DFT results

crystal & space group & case & measured & functional & ΔE$_f$ [eV per atom] \\
\hline
V$_2$CuSe$_4$ & Fd-3m & - & - & PBE & -0.56 \\
TcCeSi$_2$ & P2$_1$/m & - & - & PBE & -0.66 \\
Re$_2$TiEr$_2$Si$_3$ & Cmcm & - & - & r2SCAN & -0.54 \\
AcLaBa$_3$Sb$_2$Se$_3$ & R3m & - & - & r²SCAN+rVV10 & -2.00 \\
SiO$_2$ (silica) & Imm2 & - & SiO2 (crII): formation enthalpy = -910.7 kJ/mol, or -3.1463 eV/atom (298.15 K, crystalline, low-temperature phase) & PBE & -2.73 \\
Ta$_2$HfCaN$_5$ & Cmcm & spin-restricted & - & PBE & -1.31 \\
SnZrN$_2$ & R3m & - & - & r2SCAN & -0.71 \\
Mn$_2$Sr$_3$As$_3$H & P-62m & - & - & r2SCAN & -0.89 \\
ErNaTe$_2$ & R-3m & - & - & r²SCAN+rVV10 & -1.55 \\
TlRbTe & Pnma & - & - & r²SCAN+rVV10 & -0.80 \\
K2PdBr3F3 & P3m1 & - & - & r²SCAN+rVV10 & -1.60 \\
CuFeK$_2$Sb$_2$ & P-4m2 & - & - & r2SCAN & -0.28 \\